Task: estimate the r2SCAN+U result for Zn2BeFeSi2O8 (R3).
Answer: mean linear CTE at 300 K (r2SCAN+U, full QHA) 1.8 ×10⁻⁶ K⁻¹, degree of cancellation of the positive thermal expansivity contribution by negative-γ phonon modes at T = 300 K (Hubbard-corrected r2SCAN) 44 % and relaxation strength for thermoelastic damping at 300 K from r²SCAN+U 0.46 parts per thousand

Q: What does DD-RSH-CAM with spin-orbit coupling give for PbTi2GeO6 (R3)?
A: The theoretical E_g^dir − E_g (DD-RSH-CAM) is 0.54 eV.

Task: estimate the r2SCAN+rVV10 result for stannite-type Cu2HgSiTe4 (temperature: 300).
Answer: lattice contribution to the c-axis thermal conductivity at 300 K from Boltzmann transport theory at the r2SCAN level 2.14 W/m-K

Task: estimate the HSE06 result for Na2Si2O5 (I41).
Answer: theoretical direct band gap 6.14 eV

Task: estimate the Boltzmann equation in r2SCAN+rVV10 result for NiPtS2Cl2 (P2/m) (remark: without scattering by spins).
Answer: maximum-to-minimum directional phonon thermal conductivity ratio at 300 K from vdW-corrected r²SCAN 20.4, lowest directional κ_L at 300 K (r2SCAN, phonon BTE) 1.18 W/m-K and isotropic average of the lattice thermal conductivity tensor at 300 K (Boltzmann transport, r2SCAN meta-GGA) 15.08 W/m-K

Task: estimate the r2SCAN result for Y4TaN5 (C2/m).
Answer: energy width ΔE of the transparent range above the lowest plasmon resonance 0.55 eV, hyperbolic window width ΔE 0.00 eV, CIE 1976 a,b chroma 43, CIE 1976 lightness (L*) 48, a* (+ red, − green) 43 and CIELAB yellow-blue coordinate b* 2

Task: estimate the r2SCAN result for Ruddlesden-Popper Ba2ZrO4.
Answer: density ρ 6.02 g/cm3, energy relative to competing phases -9 meV atom⁻¹ and energy of cohesion 6.40 eV per atom

Q: What does r2SCAN+rVV10 give for HgAl2SiAs4 (I-42m)?
A: The modulus of rigidity is 40 GPa and the Young's modulus E is 102 GPa.

Task: estimate the r2SCAN result for AgGaSi2As2P2 (P-4).
Answer: density ρ 4.43 g/cm3 and energy of cohesion 3.63 eV per atom

Q: What does r2SCAN+rVV10 give for KMg2BiSe (P21/m)?
A: The net magnetic moment μ is 0.00 μB/atom.

Q: What does r2SCAN give for AcPb3 (Cmcm)?
A: The density ρ is 10.31 g/cm3, the energy relative to competing phases is 72 meV atom⁻¹, the energy of cohesion is 3.44 eV per atom and the total DOS at the Fermi energy is 0.41 per eV per atom.

Q: What does r2SCAN give for V2W2FeB4 (C2/m)?
A: The bulk modulus K is 305 GPa.

Q: What does Boltzmann equation in r2SCAN+U give for KCuO2 (Cmcm) (temperature: 300)?
A: The orientation-averaged phonon thermal conductivity at T = 300 K from r²SCAN+U Boltzmann transport calculations is 6.22 W/m-K, the smallest eigenvalue of the κ_lat tensor (r2SCAN+U, T = 300 K) is 2.06 W/m-K, the κ_lat anisotropy (most conductive over least conductive direction) at T = 300 K calculated with r2SCAN+U is 6.4, the mean relative phonon linewidth at 300 K (r2SCAN+U) is 2.5 % and the wave-like tunneling fraction of the lattice thermal conductivity at 300 K from the Boltzmann transport equation with r2SCAN+U is 4.12 %.

Task: estimate the r2SCAN result for CdZn3B6O13 (R3m).
Answer: net magnetic moment μ 0.00 μB/atom

Q: What does HSE06 give for Li2Zn2Mo2O9 (P-3c1)?
A: The atomic volume is 10.4 Å^3/atom.

Task: estimate the HSE06 result for Y2HfS5 (Pnma).
Answer: theoretical direct band gap 2.03 eV

Q: What does PBEsol give for CaMgNi2H6 (Fm-3m)?
A: The modulus of rigidity is 50 GPa and the Young's modulus E is 129 GPa.

Q: What does r2SCAN+D4 give for Li2LuCu2Te4 (P-3m1)?
A: The density ρ is 6.42 g/cm3, the energy relative to competing phases is 29 meV atom⁻¹ and the total DOS at the Fermi energy is 0.37 per eV per atom.

Task: estimate the r2SCAN result for LiTiPtIn (F-43m).
Answer: atomic volume 15.8 Å^3/atom

Q: What does r2SCAN give for Ba2Ni2Cu (P-3m1)?
A: The bulk modulus K is 29 GPa.

Task: estimate the r2SCAN result for a Bi8TiF6(100) slab (P4/nmm) (remark: perhaps lowered by a distortion).
Answer: specific surface energy 0.13 J/m^2

Q: What does HSEsol give for Cd2AsP (P2_1/c)?
A: The theoretical direct band gap is 1.07 eV, the density ρ is 6.25 g/cm3 and the energy relative to competing phases is 44 meV atom⁻¹.

Q: What does r2SCAN give for the (113) surface of LiNiPdSb (P4/nmm) (no spin)?
A: The specific surface energy is 0.94 J/m^2.

Q: What does r2SCAN+U give for KNa2CaFe2(PO4)3 (C2/c)?
A: The theoretical E_gap is 3.32 eV.

Task: estimate the r2SCAN+rVV10 result for Mg3ZnSb4 (P2_1).
Answer: theoretical E_gap 0.86 eV

Task: estimate the r2SCAN result for an anti-NiAs-type RhB(10-13) slab.
Answer: work function φ 4.75 eV

Task: estimate the r2SCAN result for LaRh3Ga2 (P6/mmm).
Answer: atomic volume 17.5 Å^3/atom

Q: What does r2SCAN give for Pb2Ta2O7 (Cmc2_1)?
A: The atomic volume is 14.2 Å^3/atom.

Q: What does r2SCAN give for a Mg14CdZnO16(310) slab (P4/mmm)?
A: The specific surface energy is 1.35 J/m^2.

Task: estimate the DD-RSH-CAM result for CaNiO3 (Cmcm).
Answer: theoretical E_g^dir − E_g (DD-RSH-CAM) 0.09 eV

Q: What does the Bethe-Salpeter equation for an X-ray absorption spectrum (on r2SCAN's bands) give for (SF3)(BF4) (P-3)?
A: The BSE absorption cross-section at the first S K-edge peak is 1.51 Mb.

Task: estimate the Boltzmann equation in PET-MAD, on a structure that the potential relaxed and DFT didn't result for Zn2SnGeN4 (P-4m2) (temperature: 300, grain: 20).
Answer: mean phonon thermal conductivity κ_ph at 300 K and 20 nm grain size from the Boltzmann transport equation with a machine-learned interatomic potential 9.58 W/m-K